Simulation summary

When CaNb2O6 [Pbcn] is calculated with DFT-r2SCAN, the a-axis CTE at 300 K is 5.6 ppm/°C, the thermal expansion coefficient along the b axis at 300 K is 14.3 ppm/°C and the lattice thermal expansion coefficient (1/c)(dc/dT) at 300 K is 5.7 ppm/°C.

We ran DFT-r2SCAN on Nb3S4 [P6_3/m] and found that its a-axis CTE at 300 K is 8.4 ppm/°C, its thermal expansion coefficient along the b axis at 300 K is 8.4 ppm/°C and its lattice thermal expansion coefficient (1/c)(dc/dT) at 300 K is 7.7 ppm/°C.